Computed values

- (100) Nb5Ni surface (space group Cmmm), d_slab = 9.1 Å: GGA-PBEsol density of states N(E) averaged over approximately EF ± 0.2 eV 1.189 states/eV per atom
- SrNiAl2 (space group Cmcm), substitutional thallium on the aluminum site (TlAl), sublattice concentration 1/16: GGA-PBEsol substitution energy E_sub 0.62 eV
- GaAl2NP2 (space group Imm2): r2SCANh V/N 16.7 A^3/atom
- Hf3TiS5Se3 (space group Cm), sheet, 1 layer: HSE06+D3(BJ) (remark: doubtful) E_vac − E_CBM 5.16 eV